Y2IrNiAl (Imm2), palladium at the iridium position (Pd_Ir), x_Pd = 25% by GGA-PBEsol -> density of states within about 0.4 eV of the Fermi energy 0.751 states/eV per atom
L21 ScPd2In(110) slab, d_slab = 6.9 Å by r2SCAN+SOC -> density of states within about 0.2 eV of the Fermi energy 0.590 states/eV per atom
B2PSb(11-20) slab (R3m), d_slab = 8.6 Å by HSE -> E_vac − E_CBM 4.45 eV
Cd2SSe (R3m) by r²SCAN -> a-axis length 4.244 Å, lattice parameter c 83.29 Å
Ir3Si (I4/mcm), substitutional Bi on the Ir site (12-fold site), substituted fraction x = 1/24 by vdW-DF-cx -> density of states within about 0.4 eV of the Fermi energy 0.528 states/eV per atom
Ti10Ge3Si3 (Amm2), antimony at the silicon position (Sb_Si) (site 2 of 2), 1/6 substitution by r2SCAN+SOC (remark: doubtful: it includes the strain energy of another functional's geometry) -> substitution energy E_sub 0.82 eV
iron tetraphosphide (FeP4), (110) slab, ca. 9 Å thick, outermost phosphorus exchanged for antimony by HSE -> calculated minimum vertical band gap 1.426 eV
K2NaIrH6 (Fm-3m), cadmium at the iridium position (Cd_Ir), 1/4 substitution by DFT-LDA -> net spin magnetization integrated over the cell 1 μB, largest atomic spin magnetic moment 0.079 μB